Sb4Se3Te3, sheet, +2.25% uniaxial strain along a shortest lattice vector by PBE → lateral strain ε_lat (in-plane) -0.569 %
W2NbS6, 2D sheet, uniaxial Δa/a0 = +2.4%, with a the shortest lattice vector by LDA → lateral strain ε_lat (in-plane) -0.565 %
Ga4N3Cl3, 2D sheet, uniaxial Δa/a0 = +1%, with a the shortest lattice vector by LDA → lateral strain ε_lat (in-plane) -0.402 %
SnZrS4, 2D sheet, uniaxial ΔL/L0 = +2% along the in-plane direction orthogonal to a shortest lattice vector by PBE → lateral strain ε_lat (in-plane) -0.353 %
SnGeSe2, sheet, +0.8% uniaxial strain in its plane, at right angles to a shortest lattice vector by PBEsol → lateral strain ε_lat (in-plane) -0.408 %
TaMoSeTe3, sheet, +1% uniaxial strain in its plane, at right angles to a shortest lattice vector by r2SCAN → lateral strain ε_lat (in-plane) -0.103 %
Hf2S3Se, sheet, +0.75% uniaxial strain in its plane, at right angles to a shortest lattice vector by PBE → lateral strain ε_lat (in-plane) -0.135 %
Bi4SeTe5, 2D sheet, uniaxial ΔL/L0 = +2.4% along the in-plane direction orthogonal to a shortest lattice vector by PBEsol → lateral strain ε_lat (in-plane) -0.540 %
SnHfSe2Te2, 2D sheet, uniaxial ΔL/L0 = +1% along the in-plane direction orthogonal to a shortest lattice vector by PBE → lateral strain ε_lat (in-plane) -0.301 %
SnTiHf2S8, 2D sheet, uniaxial ΔL/L0 = +1% along the in-plane direction orthogonal to a shortest lattice vector by PBEsol → lateral strain ε_lat (in-plane) -0.177 %
MnFeSSe, sheet, +1.2% uniaxial strain in its plane, at right angles to a shortest lattice vector by PBEsol (remark: doubtful) → lateral strain ε_lat (in-plane) -0.249 %
WMoSe4, sheet, +1.5% uniaxial strain in its plane, at right angles to a shortest lattice vector by PBEsol → lateral strain ε_lat (in-plane) -0.272 %
WSeTe, sheet, +0.5% uniaxial strain along a shortest lattice vector by PBEsol → lateral strain ε_lat (in-plane) -0.086 %
WSSe, 2D sheet, uniaxial ΔL/L0 = +2% along the in-plane direction orthogonal to a shortest lattice vector by PBEsol → lateral strain ε_lat (in-plane) -0.345 %
VSeTe, sheet, +1% uniaxial strain along a shortest lattice vector by PBE → lateral strain ε_lat (in-plane) -0.327 %
MoCoS2Se2, 2D sheet, uniaxial ΔL/L0 = -3% along the in-plane direction orthogonal to a shortest lattice vector by PBE → lateral strain ε_lat (in-plane) 1.706 %
W3S5Se, 2D sheet, uniaxial Δa/a0 = +0.75%, with a the shortest lattice vector by r2SCAN → lateral strain ε_lat (in-plane) -0.171 %
indium monoselenide, 2D sheet, uniaxial Δa/a0 = +2%, with a the shortest lattice vector by PBEsol → lateral strain ε_lat (in-plane) -0.157 %
PtZrS2Se2, 2D sheet, uniaxial Δa/a0 = +1.5%, with a the shortest lattice vector by r2SCAN → lateral strain ε_lat (in-plane) -0.386 %
In4Te2SeS, sheet, +1.5% uniaxial strain along a shortest lattice vector by PBE → lateral strain ε_lat (in-plane) -0.382 %
tin monosulfide, 2D sheet, uniaxial Δa/a0 = +1.6%, with a the shortest lattice vector by PBEsol → lateral strain ε_lat (in-plane) -1.143 %
ZrHfSiGeTe8, 2D sheet, uniaxial Δa/a0 = +2%, with a the shortest lattice vector by PBE → lateral strain ε_lat (in-plane) -0.193 %
BiSb3S6, sheet, +0.5% uniaxial strain in its plane, at right angles to a shortest lattice vector by PBE → lateral strain ε_lat (in-plane) -0.018 %
Sn3Se4S2, 2D sheet, uniaxial ΔL/L0 = +2% along the in-plane direction orthogonal to a shortest lattice vector by r2SCAN → lateral strain ε_lat (in-plane) -0.507 %
Fe2STe, 2D sheet, uniaxial ΔL/L0 = +4.8% along the in-plane direction orthogonal to a shortest lattice vector by PBEsol (remark: doubtful) → lateral strain ε_lat (in-plane) -1.250 %
PtSnZr2Se8, 2D sheet, uniaxial Δa/a0 = +0.8%, with a the shortest lattice vector by LDA → lateral strain ε_lat (in-plane) -0.214 %
Sn2TiSe6, 2D sheet, uniaxial Δa/a0 = -3%, with a the shortest lattice vector by PBE → lateral strain ε_lat (in-plane) 0.755 %
MoWS4, 2D sheet, uniaxial ΔL/L0 = +2% along the in-plane direction orthogonal to a shortest lattice vector by PBEsol → lateral strain ε_lat (in-plane) -0.405 %
ReWS3Se, 2D sheet, uniaxial ΔL/L0 = +3% along the in-plane direction orthogonal to a shortest lattice vector by PBE → lateral strain ε_lat (in-plane) -0.731 %
BiSb5Se3Te6, 2D sheet, uniaxial Δa/a0 = +1.5%, with a the shortest lattice vector by PBEsol → lateral strain ε_lat (in-plane) -0.361 %
Pb5CdO6, 2D sheet, uniaxial ΔL/L0 = +1% along the in-plane direction orthogonal to a shortest lattice vector by PBEsol → lateral strain ε_lat (in-plane) -0.793 %
MoWTe4, 2D sheet, uniaxial Δa/a0 = +2%, with a the shortest lattice vector by PBEsol → lateral strain ε_lat (in-plane) -0.531 %